Simulation summary

amorphous InGaZnO₄ quenched at 3 K/ps, O atom (bonded to 1 In, 1 Ga and 1 Zn; 3.03 Å from the defect) at an O vacancy holding two H (charge +2; as one H on metal and a hydroxyl; the missing O was bonded to 1 In, 1 Ga and 2 Zn; nearest metals Ga at 1.9 Å, Zn at 2.1 Å, Zn at 2.5 Å, In at 2.6 Å and Ga at 3.5 Å) / r2SCAN (remark: such values missed their lab check; a learned potential made the glass; includes a lasting rearrangement of the glass) / quadrupole coupling C_Q of ¹⁷O 5.63 MHz / field-gradient asymmetry η 0.40
amorphous In-Ga-Zn oxide (In:Ga:Zn = 5:1:6), O atom (bonded to 2 In and 1 Zn; 3.41 Å from the defect) at interstitial H (charge -1; as a hydroxyl; nearest metals Zn at 2.3 Å, Zn at 2.4 Å, In at 2.7 Å, In at 2.7 Å and In at 3.1 Å) / HSE06 on r2SCAN geometries (remark: such values missed their lab check; a learned potential made the glass; metals trap two of the electrons, and in HSE06 such forms are almost never as stable as charge +1; includes a lasting rearrangement of the glass) / quadrupole coupling C_Q of ¹⁷O 3.18 MHz
amorphous In-Zn oxide (In:Zn = 2:1), O atom (bonded to 4 In; 3.08 Å from the defect) at an O vacancy (charge +2; the missing O was bonded to 3 In; nearest metals In at 2.2 Å, In at 2.4 Å, In at 2.6 Å, In at 3.2 Å and Zn at 3.3 Å) / r2SCAN (remark: such values missed their lab check; a learned potential made the glass) / quadrupole coupling C_Q of ¹⁷O -2.69 MHz / field-gradient asymmetry η 0.51
amorphous In-Zn oxide (In:Zn = 1:1), O atom (bonded to 3 In and 1 Zn; 2.79 Å from the defect) at an O vacancy holding one H (charge +1; as H on metal; the missing O was bonded to 1 In and 3 Zn; nearest metals Zn at 1.9 Å, Zn at 2.0 Å, Zn at 2.2 Å, In at 2.4 Å and Zn at 3.0 Å) / LAK on r2SCAN geometries (remark: such values missed their lab check; a learned potential made the glass; the sign means little, as η is near 1) / quadrupole coupling C_Q of ¹⁷O 2.30 MHz
amorphous gallium zinc oxide with an atomic Ga:Zn ratio of 1:1, O atom (bonded to 1 Ga and 3 Zn at 1.85 to 2.43 Å), pristine, quenched model 1 / LAK on r2SCAN geometries (remark: such values missed their lab check; a learned potential made the glass) / quadrupole coupling C_Q of ¹⁷O 3.81 MHz
amorphous 4:2:3 indium-gallium-zinc oxide, O atom (bonded to 1 In, 1 Ga and 1 Zn; 2.97 Å from the defect) at an O vacancy holding one H (charge +1; as H on metal; the missing O was bonded to 1 In, 1 Ga and 1 Zn; nearest metals Ga at 1.9 Å, Zn at 2.3 Å, In at 2.6 Å, Zn at 3.0 Å and In at 3.5 Å) / r2SCAN (remark: such values missed their lab check; a learned potential made the glass) / quadrupole coupling C_Q of ¹⁷O -3.29 MHz / field-gradient asymmetry η 0.75
amorphous In-Ga-Zn oxide (In:Ga:Zn = 1:3:6), O atom (neighbours Zn at 1.90 Å (which has 3 O), Zn at 1.96 Å (4 O), Zn at 1.97 Å (4 O), Zn at 2.00 Å (4 O); 2.68 Å from the defect) at an O vacancy (charge +2; the missing O was bonded to 1 In and 2 Zn; nearest metals In at 2.1 Å, Zn at 2.3 Å, Zn at 3.0 Å, Ga at 3.3 Å and Zn at 3.4 Å) / r2SCAN (remark: such values missed their lab check; a learned potential made the glass; the sign means little, as η is near 1) / quadrupole coupling C_Q of ¹⁷O 2.04 MHz / field-gradient asymmetry η 0.91
amorphous 2:2:1 indium-gallium-zinc oxide, O atom (bonded to 2 In and 1 Ga at 1.86 to 2.16 Å), pristine, quenched model 5 / HSE06 on r2SCAN geometries (remark: such values missed their lab check; a learned potential made the glass) / quadrupole coupling C_Q of ¹⁷O 5.55 MHz
amorphous 10:1:1 indium-gallium-zinc oxide, O atom (bonded to 3 In and 1 Zn; 2.80 Å from the defect) at interstitial H (charge -1; as H on metal; nearest metals Zn at 1.8 Å, In at 2.0 Å, In at 2.1 Å, Zn at 3.2 Å and In at 3.3 Å) / LAK on r2SCAN geometries (remark: such values missed their lab check; a learned potential made the glass; usually not the lowest form at this charge) / quadrupole coupling C_Q of ¹⁷O 2.26 MHz
a-Ga₂O₃, O atom (bonded to 3 Ga at 1.85 to 2.00 Å), pristine, quenched model 2 / r2SCAN with semicore states (remark: such values missed their lab check; a learned potential made the glass) / quadrupole coupling C_Q of ¹⁷O 4.79 MHz
amorphous indium gallium oxide with an atomic In:Ga ratio of 1:1, O atom (bonded to 2 In and 1 Ga; 3.90 Å from the defect) at interstitial H (charge -1; as a hydroxyl; nearest metals Ga at 2.4 Å, Ga at 2.5 Å, In at 2.7 Å, In at 2.7 Å and Ga at 2.7 Å) / r2SCAN (remark: such values missed their lab check; a learned potential made the glass; metals trap two of the electrons, and in HSE06 such forms are almost never as stable as charge +1; includes a lasting rearrangement of the glass) / quadrupole coupling C_Q of ¹⁷O 5.63 MHz / field-gradient asymmetry η 0.25
amorphous In-Ga-Zn oxide (In:Ga:Zn = 4:1:1), O atom (bonded to 2 In and 1 Ga at 1.85 to 2.17 Å), defect-free, quenched sample 4 / HSE06 on r2SCAN geometries (remark: such values missed their lab check; a learned potential made the glass) / quadrupole coupling C_Q of ¹⁷O 5.31 MHz
amorphous 3:1:2 indium-gallium-zinc oxide, O atom (bonded to 2 In and 1 Ga; 2.07 Å from the defect) at interstitial H (charge -1; as a hydroxyl; nearest metals Ga at 2.4 Å, In at 2.6 Å, Zn at 2.7 Å, In at 2.7 Å and In at 2.9 Å) / HSE06 on r2SCAN geometries (remark: such values missed their lab check; a learned potential made the glass; metals trap two of the electrons, and in HSE06 such forms are almost never as stable as charge +1; includes a lasting rearrangement of the glass) / quadrupole coupling C_Q of ¹⁷O 5.11 MHz
amorphous 1:1:2 indium-gallium-zinc oxide, O atom (bonded to 1 In and 2 Ga; 2.63 Å from the defect) at an O vacancy holding one H (charge -1; as H on metal; the missing O was bonded to 1 Ga and 2 Zn; nearest metals Zn at 1.6 Å, Zn at 1.9 Å, Ga at 2.0 Å, Zn at 2.9 Å and Ga at 3.3 Å) / r2SCAN (remark: such values missed their lab check; a learned potential made the glass; it may ionize in a larger cell; metals trap two of the electrons, and in HSE06 such forms are almost never as stable as charge +1) / quadrupole coupling C_Q of ¹⁷O 5.04 MHz / field-gradient asymmetry η 0.83
amorphous indium zinc oxide with an atomic In:Zn ratio of 5:1, O atom (bonded to 4 In at 2.08 to 2.59 Å), pristine, quenched model 1 / HSE06 on r2SCAN geometries (remark: such values missed their lab check; a learned potential made the glass) / quadrupole coupling C_Q of ¹⁷O -4.50 MHz
amorphous 1:1:4 indium-gallium-zinc oxide, O atom (bonded to 4 Zn; 3.81 Å from the defect) at interstitial H (charge +1; as a hydroxyl; nearest metals Zn at 2.3 Å, Zn at 2.4 Å, Zn at 2.4 Å, In at 2.5 Å and Zn at 2.6 Å) / r2SCAN (remark: such values missed their lab check; a learned potential made the glass; includes a lasting rearrangement of the glass) / quadrupole coupling C_Q of ¹⁷O -2.43 MHz / field-gradient asymmetry η 0.85